gaseous [Ga(NHMe)3]2 by PBE0-D3(BJ) => shortest Ga-N distance (centre to ligand) 1.842 Å, longest Ga-N distance (centre to ligand) 2.021 Å, intrinsic atomic orbital charge on the central Ga 0.97 e, Bader charge on the central Ga 1.72 e, distance between the two central atoms 2.910 Å
gallium nitride (GaN) (P6_3mc, No. 186), WZ, (0001)[1-100] shear loading, other σij = 0 by r2SCAN => shortest Ga-N distance (among the unstrained crystal's neighbours, at the highest stress) 1.9 Å, longest Ga-N distance (among the unstrained crystal's neighbours, at the highest stress) 2.09 Å